Simulation summary

UOSeI (R3m)
functional: r2SCAN+rVV10
sizes of spin moments (with spin-orbit coupling, U): 0.90 μB
net spin moment (with spin-orbit coupling): 0.94 μB per formula unit